DFT results

Compound; Space group; Theory; Formation energy referenced to the R3m phases of HgZn₄S₂Se₃ and HgCd₄S₂Se₃ [meV per atom]
monoclinic Hg₂ZnCd₇S₄Se₆; Cm; GGA-PBEsol; 1.859